Computed values

Crystal & Case & Theory & Remark & Transition level above valence band (+3/+2) [eV] & Transition level below conduction band (+3/+2) [eV] \\
\hline
luzonite-type Ga3AlAs4 & W_i center, an ordered alloy & HSE06 & a lower state may be missing; spin-orbit coupling matters here, and is left out; less sure for a partly filled d or f shell; a charge may not be stable; this method missed its lab check & 0.00 & 1.67 \\